Within r²SCAN+rVV10, the reaction O-H* + Ti(OtBu)4 → O-Ti(OtBu)3* + tBuOH (first ligand exchange) on α-cristobalite SiO2(101) with 4.9 single silanols per nm² (1.63 nm² cell) is found to have a newly formed Ti–O bond distance in the final state of 1.84 Å.